{"formula": "ordered Sn0.25Si0.75O2", "sg": "Cmmm", "xc": "DFT-r2SCAN", "Hill shear modulus [GPa]": 175.2, "Hill-averaged Young's modulus [GPa]": 434.6, "νH": 0.240, "longitudinal wave speed cL in a polycrystal [km s⁻¹]": 9.932, "shear sound speed (polycrystalline) [km s⁻¹]": 5.807}